Computed values

When Al$_{2}$CuNi (Fm-3m) is calculated with r2SCAN meta-GGA, the nearest-neighbour bond length d(Cu–Al) is 2.52 angstrom and the nearest-neighbour bond length d(Ni–Al) is 2.52 angstrom.

When FeMnScSi$_{2}$ (I-4m2) is calculated with r2SCAN meta-GGA, the nearest-neighbour Si–Si distance is 2.32 angstrom, the nearest-neighbour bond length d(Fe–Si) is 2.35 angstrom, the nearest-neighbour bond length d(Mn–Si) is 2.35 angstrom and the nearest-neighbour bond length d(Sc–Si) is 2.87 angstrom.

We ran r2SCAN meta-GGA on Pd$_{2}$GdO$_{4}$ (I4$_{1}$/a) and found that its nearest-neighbour bond length d(Pd–O) is 2.00 angstrom and its nearest-neighbour bond length d(Gd–O) is 2.36 angstrom.

We ran r²SCAN+U+rVV10 on WSn$_{2}$F$_{8}$ (C2/m) and found that its nearest-neighbour bond length d(W–F) is 1.95 angstrom and its nearest-neighbour bond length d(Sn–F) is 2.09 angstrom.

When Pt$_{2}$CuF$_{12}$ (P-1) is calculated with r²SCAN+U+rVV10, the nearest-neighbour bond length d(Pt–F) is 1.86 angstrom and the nearest-neighbour bond length d(Cu–F) is 1.89 angstrom.

When C$_{14}$H$_{16}$N$_{2}$O$_{2}$S (P-1) is calculated with r²SCAN+rVV10, the nearest-neighbour bond length d(H–N) is 1.02 angstrom, the nearest-neighbour bond length d(C–H) is 1.08 angstrom, the nearest-neighbour bond length d(C–O) is 1.23 angstrom, the nearest-neighbour bond length d(C–N) is 1.33 angstrom, the nearest-neighbour C–C distance is 1.36 angstrom and the nearest-neighbour bond length d(C–S) is 1.68 angstrom.

We ran r²SCAN+rVV10 on U$_{3}$Tl$_{2}$CsS$_{8}$ (Cm) and found that its nearest-neighbour bond length d(U–S) is 2.63 angstrom, its nearest-neighbour bond length d(Tl–S) is 2.90 angstrom and its nearest-neighbour bond length d(Cs–S) is 3.33 angstrom.

When CeBaLiSe$_{3}$ (Cmcm) is calculated with r²SCAN+rVV10, the nearest-neighbour bond length d(Li–Se) is 2.52 angstrom, the nearest-neighbour bond length d(Ce–Se) is 2.94 angstrom and the nearest-neighbour bond length d(Ba–Se) is 3.27 angstrom.

We ran r2SCAN meta-GGA on BaPd2In2 (P4/nmm) and found that its nearest-neighbour bond length d(Pd–In) is 2.72 angstrom and its nearest-neighbour bond length d(Ba–Pd) is 3.48 angstrom.

When Au$_{2}$Sr$_{6}$NS (P2$_{1}$/c) is calculated with r²SCAN+rVV10, the nearest-neighbour bond length d(Sr–N) is 2.58 angstrom, the nearest-neighbour bond length d(Sr–S) is 2.92 angstrom and the nearest-neighbour bond length d(Sr–Au) is 3.19 angstrom.

We ran r2SCAN meta-GGA on Mg3RhAg (Cmcm) and found that its nearest-neighbour bond length d(Mg–Rh) is 2.69 angstrom and its nearest-neighbour bond length d(Mg–Ag) is 2.74 angstrom.

When PtY$_{4}$Se$_{2}$S (P2/m) is calculated with r2SCAN meta-GGA, the nearest-neighbour bond length d(Y–Pt) is 2.77 angstrom, the nearest-neighbour bond length d(Y–S) is 2.81 angstrom and the nearest-neighbour bond length d(Y–Se) is 2.92 angstrom.

We ran r2SCAN meta-GGA on La2ZnSi3 (Fmmm) and found that its nearest-neighbour Si–Si distance is 2.37 angstrom, its nearest-neighbour bond length d(Zn–Si) is 2.37 angstrom and its nearest-neighbour bond length d(La–Si) is 3.23 angstrom.

We ran r²SCAN+rVV10 on CaRbICl$_{2}$ (P4/mmm) and found that its nearest-neighbour bond length d(Ca–Cl) is 2.67 angstrom, its nearest-neighbour bond length d(Ca–I) is 3.08 angstrom and its nearest-neighbour bond length d(Rb–I) is 3.78 angstrom.

When RhMg$_{13}$ (C2/m) is calculated with r2SCAN meta-GGA, the nearest-neighbour bond length d(Mg–Rh) is 2.83 angstrom and the nearest-neighbour Mg–Mg distance is 2.92 angstrom.

We ran r2SCAN meta-GGA on CaPtGa3 (Cmcm) and found that its nearest-neighbour bond length d(Pt–Ga) is 2.43 angstrom and its nearest-neighbour bond length d(Ca–Ga) is 3.13 angstrom.

We ran r2SCAN meta-GGA on SnAl$_{3}$Ga$_{2}$Ba$_{5}$ (P-6m2) and found that its nearest-neighbour bond length d(Ga–Al) is 2.68 angstrom, its nearest-neighbour bond length d(Ba–Ga) is 3.46 angstrom and its nearest-neighbour bond length d(Ba–Sn) is 3.46 angstrom.

We ran r2SCAN meta-GGA on Re$_{3}$Cu$_{4}$CaSr$_{8}$O$_{24}$ (Pm-3m) and found that its nearest-neighbour bond length d(Re–O) is 1.83 angstrom, its nearest-neighbour bond length d(Cu–O) is 1.96 angstrom, its nearest-neighbour bond length d(Ca–O) is 2.16 angstrom and its nearest-neighbour bond length d(Sr–O) is 2.62 angstrom.

We ran r²SCAN+rVV10 on CuSn2Sb3 (Cc) and found that its nearest-neighbour bond length d(Cu–Sb) is 2.51 angstrom and its nearest-neighbour bond length d(Sn–Sb) is 2.82 angstrom.

We ran r2SCAN meta-GGA on Al$_{4}$Zn$_{2}$Sr (Cmmm) and found that its nearest-neighbour Zn–Zn distance is 2.57 angstrom, its nearest-neighbour bond length d(Zn–Al) is 2.59 angstrom and its nearest-neighbour bond length d(Sr–Zn) is 3.24 angstrom.

When KH$_{2}$SI (Pmma) is calculated with r²SCAN+rVV10, the nearest-neighbour bond length d(H–S) is 1.35 angstrom, the nearest-neighbour bond length d(H–I) is 2.77 angstrom and the nearest-neighbour bond length d(K–S) is 3.28 angstrom.

We ran r²SCAN+rVV10 on C$_{8}$H$_{9}$I$_{3}$O$_{2}$Te (P-1) and found that its nearest-neighbour bond length d(C–H) is 1.08 angstrom, its nearest-neighbour bond length d(C–O) is 1.34 angstrom, its nearest-neighbour C–C distance is 1.39 angstrom, its nearest-neighbour bond length d(C–Te) is 2.10 angstrom, its nearest-neighbour bond length d(Te–I) is 2.82 angstrom and its nearest-neighbour I–I distance is 3.10 angstrom.

We ran r²SCAN+rVV10 on Ba$_{2}$N$_{2}$Te (C2/c) and found that its nearest-neighbour N–N distance is 1.23 angstrom, its nearest-neighbour bond length d(Ba–N) is 2.70 angstrom and its nearest-neighbour bond length d(Ba–Te) is 3.42 angstrom.

When CsNpPuO6 (C2/m) is calculated with r2SCAN meta-GGA, the nearest-neighbour bond length d(Np–O) is 1.96 angstrom, the nearest-neighbour bond length d(Pu–O) is 2.08 angstrom and the nearest-neighbour bond length d(Cs–O) is 3.37 angstrom.

We ran r2SCAN meta-GGA on Y6Rh5Pd (Cmmm) and found that its nearest-neighbour bond length d(Y–Rh) is 2.95 angstrom and its nearest-neighbour bond length d(Y–Pd) is 2.98 angstrom.

We ran r2SCAN meta-GGA on VNb$_{2}$Ti (P4/mmm) and found that its nearest-neighbour bond length d(Nb–V) is 2.75 angstrom and its nearest-neighbour bond length d(Ti–Nb) is 2.85 angstrom.

When Pd3Au3InAl2 (P-62m) is calculated with r2SCAN meta-GGA, the nearest-neighbour bond length d(Au–Al) is 2.54 angstrom and the nearest-neighbour bond length d(Pd–In) is 2.76 angstrom.

When Li4PtGaO6 (C2) is calculated with r2SCAN meta-GGA, the nearest-neighbour bond length d(Pt–O) is 1.98 angstrom, the nearest-neighbour bond length d(Ga–O) is 1.99 angstrom and the nearest-neighbour bond length d(Li–O) is 2.06 angstrom.

We ran r²SCAN+rVV10 on YCe$_{3}$Cs$_{3}$S$_{8}$ (R-3m) and found that its nearest-neighbour bond length d(Y–S) is 2.77 angstrom, its nearest-neighbour bond length d(Ce–S) is 2.81 angstrom and its nearest-neighbour bond length d(Cs–S) is 3.50 angstrom.

When GaIn$_{3}$Pt (C2/m) is calculated with r2SCAN meta-GGA, the nearest-neighbour bond length d(Pt–Ga) is 2.50 angstrom and the nearest-neighbour bond length d(Pt–In) is 2.75 angstrom.

When CaCuTeF (P4/nmm) is calculated with r2SCAN meta-GGA, the nearest-neighbour bond length d(Ca–F) is 2.38 angstrom and the nearest-neighbour bond length d(Cu–Te) is 2.65 angstrom.

We ran r2SCAN meta-GGA on Al$_{7}$Ag$_{2}$Sc$_{3}$ (R-3m) and found that its nearest-neighbour Al–Al distance is 2.63 angstrom, its nearest-neighbour bond length d(Ag–Al) is 2.66 angstrom, its nearest-neighbour bond length d(Sc–Al) is 3.08 angstrom and its nearest-neighbour bond length d(Sc–Ag) is 3.10 angstrom.